Computed values

r2SCAN predicts that the Zr-Ti-Nb compound ZrTi2Nb (space group P-3m1) has a heat of formation of 0.04 eV atom⁻¹.
r2SCAN gives the (010) surface of Sc2Mn3Fe (space group Cmcm) a workfunction of 3.65 eV.
r²SCAN+U+rVV10 gives Ni6O5F2 (space group R-3m) a heat of formation of -1.45 eV atom⁻¹.
r²SCAN+rVV10 gives MgSi2Se5 (space group P-1) a mean atomic volume of 25.1 Å³ per atom.